Calculated properties

pair of neutral Ge and Ag atoms in vacuum, lowest electronic state found, positive if the Ag end is positive by scalar-relativistic r2SCAN → net electric dipole at a pair distance of 2.2 Å 1.00 D
gaseous IrO2Cl2, name: dichlorodioxoiridium by ωB97M-V without VV10//ωB97X-D3(BJ) → magnitude of the dipole moment 0.28 D
pair of neutral P and Ca atoms in vacuum, lowest electronic state found, positive if the Ca end is positive by scalar-relativistic r2SCAN → net electric dipole at a pair distance of 0.15 Å -0.63 D, net electric dipole at a pair distance of 0.2 Å 0.13 D, net electric dipole at a pair distance of 0.25 Å 0.83 D, net electric dipole at a pair distance of 0.3 Å 0.22 D, net electric dipole at a pair distance of 0.35 Å 3.50 D, net electric dipole at a pair distance of 0.4 Å 3.70 D
gaseous GaH(NMe2)2, name: bis(dimethylamido)hydridogallium by ωB97M-V without VV10//ωB97X-D3(BJ) → magnitude of the dipole moment 0.48 D
gaseous RuOBr4, name: tetrabromooxoruthenium by ωB97M-V without VV10//ωB97X-D3(BJ) → magnitude of the dipole moment 0.55 D
gaseous Sn(acnac)2, acnac: 4-methylamino-3-penten-2-onato by PBE0-D3(BJ) → magnitude of the dipole moment 4.01 D, HOMO eigenvalue -5.98 eV, theoretical energy difference between the LUMO and the HOMO 5.12 eV, vibrational zero-point energy 805.7 kJ mol⁻¹, standard molar entropy S°_m(298 K) 605 J/(mol K), harmonic frequency of the mode with the highest IR intensity 1576 cm⁻¹
pair of neutral Mn and Sb atoms in vacuum, lowest electronic state found, positive if the Sb end is positive by scalar-relativistic r2SCAN → net electric dipole at a pair distance of 1.3 Å 0.13 D, net electric dipole at a pair distance of 1.4 Å -0.36 D, net electric dipole at a pair distance of 1.5 Å -0.80 D, net electric dipole at a pair distance of 1.6 Å -1.19 D, net electric dipole at a pair distance of 1.8 Å -2.34 D, net electric dipole at a pair distance of 2 Å -2.88 D
pair of neutral Si and Sn atoms in vacuum, lowest electronic state found, positive if the Sn end is positive by scalar-relativistic r2SCAN → net electric dipole at a pair distance of 2.2 Å 0.77 D
gaseous Al(acac)(CH3)2, acac: acetylacetonate by ωB97X-D3(BJ) → permanent electric dipole moment (μ) 4.59 D
gaseous Al(EtCp)Me2, name: (ethylcyclopentadienyl)dimethylaluminium by ωB97M-V without VV10//ωB97X-D3(BJ) → magnitude of the dipole moment 1.34 D
gaseous InMe by PBE0-D3(BJ) → magnitude of the dipole moment 0.14 D, HOMO eigenvalue -5.41 eV, theoretical energy difference between the LUMO and the HOMO 3.95 eV, vibrational zero-point energy 87.4 kJ mol⁻¹, standard molar entropy S°_m(298 K) 259 J/(mol K), harmonic frequency of the mode with the highest IR intensity 432 cm⁻¹
gaseous [InCl3]2 by PBE0-D3(BJ) → magnitude of the dipole moment 0.00 D, HOMO eigenvalue -9.51 eV, theoretical energy difference between the LUMO and the HOMO 6.50 eV, vibrational zero-point energy 19.7 kJ mol⁻¹, standard molar entropy S°_m(298 K) 506 J/(mol K), harmonic frequency of the mode with the highest IR intensity 255 cm⁻¹
gaseous OsS, name: osmium monosulfide by ωB97M-V without VV10//ωB97X-D3(BJ) → magnitude of the dipole moment 3.11 D
pair of neutral Sc and Cr atoms in vacuum, lowest electronic state found, positive if the Cr end is positive by scalar-relativistic r2SCAN → net electric dipole at a pair distance of 0.2 Å 1.15 D, net electric dipole at a pair distance of 0.25 Å 1.16 D, net electric dipole at a pair distance of 0.3 Å -1.96 D, net electric dipole at a pair distance of 0.35 Å -2.02 D, net electric dipole at a pair distance of 0.4 Å -2.08 D, net electric dipole at a pair distance of 0.45 Å -2.13 D
gaseous H2CN, name: methaniminyl radical by ωB97M-V without VV10//ωB97X-D3(BJ) → magnitude of the dipole moment 2.51 D
gaseous Zr(CF3)(OMe)3 by PBE0-D3(BJ) → magnitude of the dipole moment 5.26 D, HOMO eigenvalue -7.62 eV, theoretical energy difference between the LUMO and the HOMO 7.07 eV, vibrational zero-point energy 360.2 kJ mol⁻¹, standard molar entropy S°_m(298 K) 554 J/(mol K), harmonic frequency of the mode with the highest IR intensity 1202 cm⁻¹
gaseous TaMe3, name: trimethyltantalum by ωB97M-V without VV10//ωB97X-D3(BJ) (remark: a ground state's spin is unsure; spin-contaminated) → magnitude of the dipole moment 0.01 D
an isolated pair of neutral Li and O atoms, lowest electronic state found, positive if the O end is positive by scalar-relativistic r2SCAN → net electric dipole at a pair distance of 0.05 Å 0.34 D, net electric dipole at a pair distance of 0.07 Å 0.83 D, net electric dipole at a pair distance of 0.1 Å 2.07 D, net electric dipole at a pair distance of 0.125 Å 3.30 D, net electric dipole at a pair distance of 0.15 Å 4.10 D, net electric dipole at a pair distance of 0.2 Å 4.22 D
gaseous CoBr(CO)2, name: bromodicarbonylcobalt by ωB97M-V without VV10//ωB97X-D3(BJ) → magnitude of the dipole moment 4.45 D
pair of neutral Cu and Sb atoms in vacuum, lowest electronic state found, positive if the Sb end is positive by scalar-relativistic r2SCAN → net electric dipole at a pair distance of 0.3 Å -1.98 D, net electric dipole at a pair distance of 0.35 Å 1.33 D, net electric dipole at a pair distance of 0.4 Å 0.48 D, net electric dipole at a pair distance of 0.45 Å -1.30 D, net electric dipole at a pair distance of 0.5 Å -0.98 D, net electric dipole at a pair distance of 0.6 Å -1.74 D
gaseous Ti(C14H19)Cl3 (C14H19 has SMILES CC1=C(C)C(C)c2c1c(C)[c-](C)c2C), from the crystal with space group P212121, 4 formula units per primitive cell by rev-vdW-DF2 → net dipole moment 6.00 D, average Ti–Cl bond length 2.241 Å, average Ti–C bond length 2.370 Å
gaseous YCp3(C2H4) by PBE0-D3(BJ) → magnitude of the dipole moment 2.07 D, HOMO eigenvalue -5.48 eV, theoretical energy difference between the LUMO and the HOMO 4.52 eV, vibrational zero-point energy 801.9 kJ mol⁻¹, standard molar entropy S°_m(298 K) 571 J/(mol K), harmonic frequency of the mode with the highest IR intensity 794 cm⁻¹
gaseous TaHCl3, name: trichlorohydridotantalum by ωB97M-V without VV10//ωB97X-D3(BJ) → magnitude of the dipole moment 0.72 D
pair of neutral Xe and La atoms in vacuum, lowest electronic state found, positive if the La end is positive by scalar-relativistic r2SCAN → net electric dipole at a pair distance of 3.75 Å -1.32 D
gaseous LuI2, name: lutetium diiodide by ωB97M-V without VV10//ωB97X-D3(BJ) → magnitude of the dipole moment 1.82 D
gaseous Au(CO), name: carbonylgold by ωB97M-V without VV10//ωB97X-D3(BJ) → magnitude of the dipole moment 1.04 D
gaseous Hf(NMe2)3(NSi2H6), NSi2H6: disilylamido by PBE0-D3(BJ) → magnitude of the dipole moment 2.32 D, HOMO eigenvalue -6.22 eV, theoretical energy difference between the LUMO and the HOMO 5.87 eV, vibrational zero-point energy 788.7 kJ mol⁻¹, standard molar entropy S°_m(298 K) 664 J/(mol K), harmonic frequency of the mode with the highest IR intensity 988 cm⁻¹
gaseous YI by PBE0-D3(BJ) → magnitude of the dipole moment 3.21 D, HOMO eigenvalue -4.81 eV, theoretical energy difference between the LUMO and the HOMO 2.76 eV, vibrational zero-point energy 1.3 kJ mol⁻¹, standard molar entropy S°_m(298 K) 263 J/(mol K), harmonic frequency of the mode with the highest IR intensity 210 cm⁻¹
an isolated pair of neutral Zr and Ta atoms, lowest electronic state found, positive if the Ta end is positive by scalar-relativistic r2SCAN → net electric dipole at a pair distance of 1.4 Å -0.36 D, net electric dipole at a pair distance of 1.5 Å -0.47 D, net electric dipole at a pair distance of 1.6 Å -0.65 D, net electric dipole at a pair distance of 1.8 Å -2.85 D, net electric dipole at a pair distance of 2 Å -2.80 D
pair of neutral As and Pb atoms in vacuum, lowest electronic state found, positive if the Pb end is positive by scalar-relativistic r2SCAN → net electric dipole at a pair distance of 1.4 Å 0.41 D, net electric dipole at a pair distance of 1.5 Å 0.61 D, net electric dipole at a pair distance of 1.6 Å 0.81 D, net electric dipole at a pair distance of 1.8 Å 1.24 D, net electric dipole at a pair distance of 2 Å 1.69 D, net electric dipole at a pair distance of 2.2 Å 2.16 D
gaseous Cu(acac)(vtms), acac: acetylacetonato, vtms: vinyltrimethylsilane by PBE0-D3(BJ) → magnitude of the dipole moment 0.50 D, HOMO eigenvalue -6.42 eV, theoretical energy difference between the LUMO and the HOMO 5.46 eV, vibrational zero-point energy 703.8 kJ mol⁻¹, standard molar entropy S°_m(298 K) 599 J/(mol K), harmonic frequency of the mode with the highest IR intensity 1653 cm⁻¹
pair of neutral Pt and Pb atoms in vacuum, lowest electronic state found, positive if the Pb end is positive by scalar-relativistic r2SCAN → net electric dipole at a pair distance of 0.45 Å -0.37 D, net electric dipole at a pair distance of 0.5 Å 1.06 D, net electric dipole at a pair distance of 0.6 Å 2.05 D, net electric dipole at a pair distance of 0.7 Å 2.08 D, net electric dipole at a pair distance of 0.8 Å 2.07 D, net electric dipole at a pair distance of 0.9 Å 1.90 D